According to PBE+D3(BJ), Bi3SbSe2STe3 (Cm) has a mass density of 7.296 g/cm3, an average nearest-neighbor distance ⟨dNN⟩ of 2.894 Å, a cell parameter a of 19.70 Å, a unit-cell parameter b of 4.210 Å, a lattice parameter c of 7.299 Å and a β (conventional cell) of 96.47 °.